DFT results

With PBE, we obtain for the (101) surface of C16 Zr2Ni (space group I4/mcm) (10.2 Å film) an average nearest-neighbor distance of 2.639 angstrom, a height difference between the highest and lowest nuclei in the film of 8.664 angstrom and a closest atom–atom distance of 2.546 angstrom.

With PBE, we obtain for a (001)-oriented surface of barium monosilicide (BaSi) (space group Cmcm) (10.4 Å thick film) an average nearest-neighbor distance of 2.901 angstrom, a height difference between the highest and lowest nuclei in the film of 8.982 angstrom and a closest atom–atom distance of 2.393 angstrom.

With PBEsol, we obtain for a (10-10)-oriented surface of tungsten phosphide (WP) (space group P6_3mc) (7.8 Å thick film) an average nearest-neighbor distance of 2.351 angstrom, a height difference between the highest and lowest nuclei in the film of 5.094 angstrom and a closest atom–atom distance of 2.288 angstrom.

Calculations on L21 MnRh2Sn(110) surface (6.6 Å thick film) with PBEsol yield an average nearest-neighbor distance of 2.614 angstrom, a height difference between the highest and lowest nuclei in the film of 4.718 angstrom and a closest atom–atom distance of 2.538 angstrom.

With PBE, we obtain for B27 titanium monosilicide(010) surface (7.3 Å thick film) an average nearest-neighbor distance of 2.455 angstrom, a height difference between the highest and lowest nuclei in the film of 5.680 angstrom and a closest atom–atom distance of 2.367 angstrom.

Calculations on MnP-type nickel germanide(010) surface (3.5 Å thick film) with PBE yield an average nearest-neighbor distance of 2.390 angstrom, a height difference between the highest and lowest nuclei in the film of 2.658 angstrom and a closest atom–atom distance of 2.390 angstrom.

With PBEsol, we obtain for the (11-20) surface of CoNiSi4 (space group R-3m) (7.5 Å film) an average nearest-neighbor distance of 2.305 angstrom, a height difference between the highest and lowest nuclei in the film of 5.776 angstrom and a closest atom–atom distance of 2.280 angstrom.

With PBEsol, we obtain for the (010) surface of TiIrSi2 (space group P21/m) (8.0 Å film) an average nearest-neighbor distance of 2.413 angstrom, a height difference between the highest and lowest nuclei in the film of 6.395 angstrom and a closest atom–atom distance of 2.317 angstrom.

With PBE, we obtain for a thin film exposing the (001) face of lanthanum dicarbide (LaC2) (~13 Å thick, outermost C replaced by Ge) an average nearest-neighbor distance of 1.927 angstrom, a thickness between the outermost atoms of 12.75 angstrom and a nearest-neighbour separation between a substitutional atom and the host film of 1.905 angstrom.

With PBE+D3(BJ), we obtain for a 2D form of Zn2NCl (space group R3m) (3-layer) an average nearest-neighbor distance of 2.055 angstrom, a thickness between the outermost atoms of 16.44 angstrom and a mean interlayer d-spacing of 6.473 angstrom.

With PBE, we obtain for HfTiMo2C4(010) surface (space group C2/m) (6.2 Å thick film) an average nearest-neighbor distance of 2.063 angstrom, a height difference between the highest and lowest nuclei in the film of 4.705 angstrom and a closest atom–atom distance of 1.975 angstrom.

With PBE, we obtain for the (11-20) surface of TaSiC2 (space group R3m) (8.0 Å film) an average nearest-neighbor distance of 1.913 angstrom, a height difference between the highest and lowest nuclei in the film of 6.565 angstrom and a closest atom–atom distance of 1.814 angstrom.

With PBEsol, we obtain for the (110) surface of BaCa (space group Pm-3m) (16.4 Å film) an average nearest-neighbor distance of 3.922 angstrom, a height difference between the highest and lowest nuclei in the film of 13.13 angstrom and a closest atom–atom distance of 3.845 angstrom.

With PBEsol, we obtain for a 2D form of In5GaTe6 an average nearest-neighbor distance of 2.740 angstrom, a thickness between the outermost atoms of 5.634 angstrom, a unit-cell parameter a of 4.229 angstrom, a lattice parameter b of 21.99 angstrom and an average nearest-neighbor distance around Te (CN = 3) of 2.803 angstrom.

Calculations on a (0001)-oriented surface of titanium (Ti) (space group P6/mmm) (14.9 Å thick film) with PBEsol yield an average nearest-neighbor distance of 2.637 angstrom, a height difference between the highest and lowest nuclei in the film of 13.69 angstrom and a closest atom–atom distance of 2.607 angstrom.

With PBEsol, we obtain for a thin film exposing the (001) face of PtNi2 (t_film ≈ 12 Å, surface ∥ parent {110}_cubic, outermost Ni → Cu) an average nearest-neighbor distance of 2.532 angstrom, a thickness between the outermost atoms of 10.25 angstrom and a nearest-neighbour separation between a substitutional atom and the host film of 2.535 angstrom.

With PBE, we obtain for a thin film exposing the (10-10) face of MgIn5 (thickness ≈ 10 Å, indexed as {11-20} in the underlying hexagonal cell, Ag substituted for the outermost In) an average nearest-neighbor distance of 2.846 angstrom, a thickness between the outermost atoms of 6.566 angstrom and a nearest-neighbour separation between a substitutional atom and the host film of 2.790 angstrom.

With r²SCAN, we obtain for the (11-20) surface of SnGe2SeTe2 (space group P3m1) (8.4 Å film) an average nearest-neighbor distance of 2.716 angstrom, a height difference between the highest and lowest nuclei in the film of 6.397 angstrom and a closest atom–atom distance of 2.638 angstrom.

With r²SCAN, we obtain for a (11-20)-oriented surface of cesium hexafluoroantimonate (CsSbF6) (space group R-3) (7.6 Å thick film) an average nearest-neighbor distance of 2.043 angstrom, a height difference between the highest and lowest nuclei in the film of 6.899 angstrom and a closest atom–atom distance of 1.887 angstrom.

With r²SCAN, we obtain for Mg2Cu(010) surface (space group Fddd) (6.7 Å thick film) an average nearest-neighbor distance of 2.593 angstrom, a height difference between the highest and lowest nuclei in the film of 5.942 angstrom and a closest atom–atom distance of 2.492 angstrom.

With PBEsol, we obtain for MnNiTe2(11-20) surface (space group R-3m) (3.8 Å thick film) (remark: doubtful) an average nearest-neighbor distance of 2.492 angstrom, a height difference between the highest and lowest nuclei in the film of 2.575 angstrom and a closest atom–atom distance of 2.465 angstrom.

Calculations on Li2Sr2CTe(100) surface (space group Pmn2_1) (4.1 Å thick film) with PBEsol yield an average nearest-neighbor distance of 2.408 angstrom, a height difference between the highest and lowest nuclei in the film of 3.147 angstrom and a closest atom–atom distance of 2.121 angstrom.

Calculations on the (11-20) surface of In4GaP5 (space group R3m) (6.2 Å film) with PBE yield an average nearest-neighbor distance of 2.499 angstrom, a height difference between the highest and lowest nuclei in the film of 4.691 angstrom and a closest atom–atom distance of 2.340 angstrom.

Calculations on Sr4MgZnN4(100) surface (space group Cmmm) (10.8 Å thick film) with r²SCAN yield an average nearest-neighbor distance of 2.165 angstrom, a height difference between the highest and lowest nuclei in the film of 8.608 angstrom and a closest atom–atom distance of 1.842 angstrom.

Calculations on the (110) surface of ScAlN2 (space group P4/mmm) (10.7 Å film) with LDA yield an average nearest-neighbor distance of 2.062 angstrom, a height difference between the highest and lowest nuclei in the film of 8.623 angstrom and a closest atom–atom distance of 1.964 angstrom.

Calculations on AgInSn(11-20) surface (space group P3m1) (6.7 Å thick film) with PBEsol yield an average nearest-neighbor distance of 2.796 angstrom, a height difference between the highest and lowest nuclei in the film of 4.979 angstrom and a closest atom–atom distance of 2.763 angstrom.

With PBEsol, we obtain for In3AlP2As2(010) surface (space group Cm) (8.3 Å thick film) an average nearest-neighbor distance of 2.469 angstrom, a height difference between the highest and lowest nuclei in the film of 7.077 angstrom and a closest atom–atom distance of 2.336 angstrom.

Calculations on TiTa3NbC5(010) surface (space group Imm2) (8.9 Å thick film) with PBE yield an average nearest-neighbor distance of 2.137 angstrom, a height difference between the highest and lowest nuclei in the film of 6.796 angstrom and a closest atom–atom distance of 2.048 angstrom.

With PBEsol, we obtain for In3GaP2As2(010) surface (space group Cm) (8.3 Å thick film) an average nearest-neighbor distance of 2.464 angstrom, a height difference between the highest and lowest nuclei in the film of 6.963 angstrom and a closest atom–atom distance of 2.327 angstrom.

Calculations on a sheet of Pt2S2SeTe (space group P3m1) (2 layers) with PBE+D3(BJ) yield an average nearest-neighbor distance of 2.496 angstrom, a thickness between the outermost atoms of 17.25 angstrom and a mean interlayer d-spacing of 9.637 angstrom.

With PBE, we obtain for SrMgSeTe(11-20) surface (space group R3m) (4.3 Å thick film) an average nearest-neighbor distance of 2.710 angstrom, a height difference between the highest and lowest nuclei in the film of 2.798 angstrom and a closest atom–atom distance of 2.552 angstrom.

Calculations on a sheet of TiSnSe4 (space group C2/m) (3 layers) with PBE+D3(BJ) yield an average nearest-neighbor distance of 2.593 angstrom, a thickness between the outermost atoms of 15.14 angstrom and a mean interlayer d-spacing of 5.970 angstrom.